DFT results

Ba2CaSnSe2S2 in No. 10 by PET-MAD-S 1.6 (machine-learned potential) -> E_form -1.87 eV/atom
cubic Cs2ZrI6 by HSE12 -> calculated smallest valence-to-conduction band gap at the same k-point 3.116 eV
GeSi7 in No. 25, [001] axis strained uniaxially by +1% by GFN1-xTB (tight binding) -> energy relative to the unstrained structure 0.602 meV per atom, uniaxial stress (tension positive) 0.873 GPa
InPOTeSe2 in No. 1 by SevenNet-l3i5 (machine-learned potential) -> bulk modulus B 13 GPa
LaIrGe in No. 194 by HSE03+SOC -> average DOS within approximately ±0.2 eV of the Fermi level 0.727 states/eV per atom
InGaAlSb3 in No. 36 by AM05 (remark: doubtful: it includes the strain energy of another functional's geometry) -> E_form -0.09 eV/atom
K4InI3Br2 in No. 12 by HSE06 (remark: doubtful: it includes the strain energy of another functional's geometry) -> enthalpy of mixing ΔH_mix from the I4/m end members K4InBr5 and K4InI5 7.017 meV per atom
CaNiC2 in No. 38 by PBEsol -> E_form -0.20 eV/atom
CaZn2In in No. 123 by MS2 (remark: doubtful) -> avg. Fermi velocity vF 8.420 10⁵ m/s
YNiB2 in No. 38, [100] axis strained uniaxially by +0.75% by HSEsol -> lowest optical phonon frequency at Γ (imaginary shown as negative) 142.0 cm^-1
K3GeSe3 in No. 12, biaxial ε∥ = -3.6%, (010) plane by PET-MAD-S 1.6+D3(BJ) (machine-learned potential) -> mean atomic volume 29.3 Å^3/atom
KGaSe2 in No. 15 by r²SCAN -> E_form -1.10 eV/atom